Computed values

According to DFT-r2SCAN, an O atom (bonded to 4 Zn; 3.24 Å from the defect) at interstitial H (charge -1; as a hydroxyl; nearest metals Zn at 2.4 Å, Zn at 2.5 Å, Zn at 2.7 Å, Zn at 2.8 Å and Zn at 2.8 Å) in indium zinc oxide (amorphous, 1 In per 5 Zn) (remark: not checked against measurements; a learned potential made the glass; it may ionize in a larger cell; metals trap two of the electrons, and in HSE06 such forms are almost never as stable as charge +1; without the cell's charged background, about 0.2 eV higher per unit of positive charge; with the core hole its sign may differ) has an O 1s binding energy shift without final-state effects, relative to the O average in the defect-free film of -0.04 eV and an initial-state chemical shift of the O 1s XPS binding energy from the same atom's defect-free value of 0.08 eV.
According to r²SCAN+rVV10, a slab of hexagonal wurtzite Al0.67Sc0.33N(0001) in contact on both sides with the (0001) surface of short-circuited ruthenium electrodes (8 cation planes thick, ordered alloy with zigzag chains of the rarer cation, hcp Ru strained to fit the film, abrupt single-domain model, with 1/3 N removed for each outermost cation at its top interface, polarized away from the top interface) (remark: not checked against measurements) has a ratio of the out-of-plane polarization in the middle of the film to that of the bulk of 103 %.
At the r²SCAN+rVV10//rev-vdW-DF2 level, CH3OH(ads) → CH3O(ads) + H(ads) on Ru(0001) at a C2H5 precoverage of 5.9 nm⁻² (supercell area of 1.02 nm²) (remark: not checked against measurements) shows a ΔE_rxn (species adsorbed separately) of -0.43 eV.
According to ωB97M-V//ωB97X-D3(BJ), the gas-phase dissociation SeH(NiPr2)⁺ → Se(NiPr2)⁺ + H (remark: not checked against measurements; the ion is at best metastable) has a 0 K dissociation energy of 2.70 eV.
According to r²SCAN + T-matrix and Boltzmann transport, a Se_C center in cubic diamond (carbon) (1 × 10²⁰ cm⁻³ defects in the +1 charge state, 1 unpaired electron each, excluding scattering by free carriers) (remark: this method missed its lab check on dopants that give free carriers; leaves out scattering by the defect's spin or reorientation) has an avg. phonon-defect relaxation rate 1/τ_def (f = 4 THz) of 6.8 ns⁻¹, an avg. phonon-defect relaxation rate 1/τ_def (f = 6 THz) of 210 ns⁻¹, an avg. phonon-defect relaxation rate 1/τ_def (f = 8 THz) of 540 ns⁻¹, an avg. phonon-defect relaxation rate 1/τ_def (f = 12 THz) of 260 ns⁻¹, an avg. phonon-defect relaxation rate 1/τ_def (f = 16 THz) of 170 ns⁻¹ and an avg. phonon-defect relaxation rate 1/τ_def (f = 24 THz) of 130 ns⁻¹.
According to rev-vdW-DF2, solid Hf(hmds)2(NMe2)Cl (molecular crystal, sp. gr. P21/c, Z(primitive) = 8, assumed isotypic with the Zr analogue) has a ρ of 1.513 g/cm^3 and a unit cell dimension along the unique axis of 28.991 Å.
At the LAK on r²SCAN geometries level, Zn2SnO4 (P4122):H_O 3.12%, 1.5×10²¹ cm⁻³ (neutral charge state, periodic dopant images, 3 Zn and 1 Sn nearest neighbours, cell held at the pristine r2SCAN lattice, site symmetry 1, SOC neglected) (remark: not checked against measurements) shows a Fermi level position above the CBM (pristine host, same electron density, compensating jellium) of 1.366 eV.
At the ωB97M-V/SMD//B3LYP-D4 level, the Si(OSiH3)2(SiH3)-H + ClO⁻ reaction in water oxidizing the Si-H bond (cluster model of silicon's native oxide) (multistep oxidation in 1 M etchant with 3 extra explicit solvent waters) (remark: this method missed its lab check) shows a Gibbs energy change ΔG for forming the prereaction complex from the separated reactants at 25 °C of 34.0 kJ/mol, a G(adduct intermediate) − G(separated reactants) at 25 °C of 18.5 kJ/mol, a ΔG of TS2 relative to the separated reactants (H–O formation, Si–H and O–Cl cleavage, 25 °C) of 67.1 kJ/mol and a G(product complex) − G(separated reactants) at 25 °C of -408.4 kJ/mol.